Computed values

V$_{2}$MnIr$_{3}$ (Cmmm, #65) was studied in r2SCAN, where its density of states at the Fermi energy equals 0.58 per eV per atom.

MgMn$_{3}$Pd$_{12}$ (P4/mmm, #123) was studied in r2SCAN, where its density of states at the Fermi energy equals 0.86 per eV per atom.

Within r2SCAN, SrAg$_{2}$Al (Pnma, #62) is found to have a density of states at the Fermi energy of 0.31 per eV per atom.

CuSeS (P2/m, #10) was studied in r2SCAN, where its density of states at the Fermi energy equals 0.45 per eV per atom.